Simulation summary

- C₂₈H₂₈Br₂N₂O₁₂ (P1̄): r2SCAN+rVV10 number of 2p electrons per carbon atom in filled states 2.6, centre of gravity of the occupied C 2p states with respect to the top of the valence band -4.82 eV, number of 1s electrons per hydrogen atom in filled states 0.6, centre of gravity of the occupied H 1s states with respect to the top of the valence band -6.12 eV, number of 2p electrons per oxygen atom in filled states 4.8, centre of gravity of the occupied O 2p states with respect to the top of the valence band -3.17 eV
- Li2SnGeSe4 (Cm): r2SCAN+rVV10 number of 5s electrons per tin atom in filled states 1.9, centre of gravity of the occupied Sn 5s states with respect to the top of the valence band -5.40 eV, number of 5p electrons per tin atom in filled states 1.7, number of 4s electrons per germanium atom in filled states 1.3, centre of gravity of the occupied Ge 4s states with respect to the top of the valence band -9.63 eV, number of 4p electrons per germanium atom in filled states 2.3
- La₄CTe₂S (P2/m): r2SCAN+rVV10 number of 5d electrons per lanthanum atom in filled states 2.0, number of 4f electrons per lanthanum atom in filled states 0.2, occupied La 4f band center relative to the Fermi level -2.13 eV, number of 2p electrons per carbon atom in filled states 3.2, occupied C 2p band center relative to the Fermi level -1.45 eV, number of 5s electrons per tellurium atom in filled states 1.6
- C9H7NS (P212121): r2SCAN+rVV10 number of 2p electrons per carbon atom in filled states 2.8, centre of gravity of the occupied C 2p states with respect to the top of the valence band -4.79 eV, number of 1s electrons per hydrogen atom in filled states 0.7, centre of gravity of the occupied H 1s states with respect to the top of the valence band -6.04 eV, number of 2p electrons per nitrogen atom in filled states 3.6, centre of gravity of the occupied N 2p states with respect to the top of the valence band -3.46 eV
- TmCoGe₂ (Cmcm): DFT-r2SCAN number of 5d electrons per thulium atom in filled states 2.2, occupied Tm 5d band center relative to the Fermi level -3.02 eV, number of 3d electrons per cobalt atom in filled states 8.1, occupied Co 3d band center relative to the Fermi level -1.68 eV, number of 4s electrons per germanium atom in filled states 1.3, occupied Ge 4s band center relative to the Fermi level -9.29 eV
- ScPtGa₅ (P4/mmm): DFT-r2SCAN number of 3d electrons per scandium atom in filled states 2.1, occupied Sc 3d band center relative to the Fermi level -2.62 eV, number of 5d electrons per platinum atom in filled states 8.9, occupied Pt 5d band center relative to the Fermi level -4.79 eV, number of 4s electrons per gallium atom in filled states 1.1, occupied Ga 4s band center relative to the Fermi level -6.95 eV
- CeGe₂O₆ (C2/c): DFT-r2SCAN number of 5d electrons per cerium atom in filled states 1.4, centre of gravity of the occupied Ce 5d states with respect to the top of the valence band -2.43 eV, number of 4f electrons per cerium atom in filled states 0.9, centre of gravity of the occupied Ce 4f states with respect to the top of the valence band -1.07 eV, number of 4s electrons per germanium atom in filled states 0.5, centre of gravity of the occupied Ge 4s states with respect to the top of the valence band -6.75 eV
- BaDy₂CoO₅ (Pnma): r2SCAN+U number of 2p electrons per oxygen atom in filled states 5.1, centre of gravity of the occupied O 2p states with respect to the top of the valence band -2.44 eV
- CeRh₃B₂ (P6/mmm): DFT-r2SCAN number of 5d electrons per cerium atom in filled states 2.3, occupied Ce 5d band center relative to the Fermi level -2.85 eV, number of 4f electrons per cerium atom in filled states 1.1, occupied Ce 4f band center relative to the Fermi level -0.77 eV, number of 4d electrons per rhodium atom in filled states 8.1, occupied Rh 4d band center relative to the Fermi level -3.39 eV
- Sc₂Zn₂In (P4/mbm): DFT-r2SCAN number of 3d electrons per scandium atom in filled states 2.0, occupied Sc 3d band center relative to the Fermi level -1.54 eV, number of 3d electrons per zinc atom in filled states 9.9, occupied Zn 3d band center relative to the Fermi level -7.57 eV, number of 5s electrons per indium atom in filled states 1.3, occupied In 5s band center relative to the Fermi level -6.10 eV
- Cs₃KAu₃ (C2/m): DFT-r2SCAN number of 5p electrons per cesium atom in filled states 6.0, occupied Cs 5p band center relative to the Fermi level -10.60 eV, number of 3p electrons per potassium atom in filled states 6.0, occupied K 3p band center relative to the Fermi level -15.96 eV, number of 5d electrons per gold atom in filled states 9.9, occupied Au 5d band center relative to the Fermi level -3.99 eV
- CdI2-type vanadium(II) chloride: r2SCAN+U+rVV10 number of 3d electrons per vanadium atom in filled states 3.7, centre of gravity of the occupied V 3d states with respect to the top of the valence band -1.02 eV, number of 3p electrons per chlorine atom in filled states 5.5, centre of gravity of the occupied Cl 3p states with respect to the top of the valence band -4.04 eV